DFT results

Compound & Space group & Case & Functional & D(E) averaged from about 0.2 eV below to about 0.2 eV above E$_F$ [states/eV per atom] & Direction-averaged Drude plasma frequency [eV] & Drude ħω_p (ab-plane component) [eV] & Bare c-axis plasma frequency ω$_p$,c [eV] & ⟨ρλ⟩ (orientational average) [10⁻¹⁶ Ω m²] & Resistivity–mean free path product in the basal plane [10⁻¹⁶ Ω m²] \\
\hline
Y$_3$GaN & Pm$\bar{3}$m, no. 221 & +1.6% uniaxial strain along [001], other dimensions held & DFT-PBEsol & 0.364 & 3.208 & 3.188 & 3.249 & 22.65 & 22.98 \\